Computed values

CaCuO2 in P4/mmm, Zr substituting for Ca, 1 in 8 | r²SCAN (remark: doubtful) | substitution energy E_sub -1.77 eV
Ga3Al4P2As5 in R3m, No. 160, substitutional tin impurity at the arsenic site (site 1 of 5), 1 in 15 | GGA-PBEsol | substitution energy E_sub 1.56 eV
Sr2SnSe4 in Ama2, No. 40, substitutional chlorine impurity at the selenium site (4-fold site), 1 in 16 | r²SCAN | substitution energy E_sub -0.44 eV
Pt3GaO8 in R-3m, No. 166, substitutional mercury impurity at the gallium site, 1 in 4 | r2SCAN+D3(BJ) | substitution energy E_sub 5.34 eV
2H beta-gallium(II) selenide, substitutional titanium impurity at the gallium site, 1 in 16 | PET-OMat-S+D3(BJ) (machine-learned potential) | substitution energy E_sub 0.60 eV
Sr2Pd4ZnP3 in P-4m2, Cu substituting for Pd (site 1 of 3), 1 in 16 | r2SCAN+rVV10 | substitution energy E_sub 0.54 eV
Sc3Cu2Ga9 in C2/m, No. 12, substitutional zirconium impurity at the scandium site (next to 2 Cu and 10 Ga), 1 in 6 | PET-OMat-S (machine-learned potential) | substitution energy E_sub 0.26 eV
MnFe3Co3Pt in P4mm, No. 99, substitutional copper impurity at the manganese site, 1 in 4 | PET-OMat-S (machine-learned potential) (remark: not the ground state) | substitution energy E_sub 0.18 eV
Ti3Mo2Ni in P4/mmm, No. 123, substitutional hafnium impurity at the molybdenum site, 1 in 8 | PET-OMat-S (machine-learned potential) | substitution energy E_sub 0.45 eV
Zr3GeN in Cmcm, No. 63, substitutional hafnium impurity at the zirconium site (14-fold site), 1 in 18 | mBEEF (remark: doubtful: it includes the strain energy of another functional's geometry) | substitution energy E_sub 0.12 eV
alpha-ThSi2-type strontium disilicide, substitutional zirconium impurity at the strontium site, 1 in 10 | SOGGA (remark: doubtful: it includes the strain energy of another functional's geometry) | substitution energy E_sub 0.52 eV
Pt2Bi3Te in P-3, No. 147, substitutional lead impurity at the platinum site (next to 6 Bi), 1 in 12 | HSE (remark: doubtful) | substitution energy E_sub 1.93 eV